With r2SCAN+rVV10, we obtain for amorphous La0.55Zr0.45O1.72 (remark: a learned potential made the glass) a mass density of 5.939 g cm⁻³, a Young's modulus of 107 GPa, an average number of nearest neighbors per cation of 6.58, an average distance between bonded atoms of 2.329 Å and a formation energy E_f of -3.72 eV/atom.
Calculations on amorphous Hf90Ta10 oxide with r2SCAN+rVV10 (remark: a learned potential made the glass) yield a mass density of 9.316 g cm⁻³, a Young's modulus of 151 GPa, an average number of nearest neighbors per cation of 6.40, an average distance between bonded atoms of 2.097 Å and a formation energy E_f of -3.65 eV/atom.